DFT results

compound; space group; case; theory; ionization potential [eV]
hexagonal Sr2AgAuBi2; P-6m2, hexagonal; (11-20) face, 9.8 Å film; HSE06+D3(BJ); 4.1
orthorhombic barium disulfide (BaS2); Cmcm, orthorhombic; (0 0 1) face, 15.0 Å film; r²SCAN; 3.9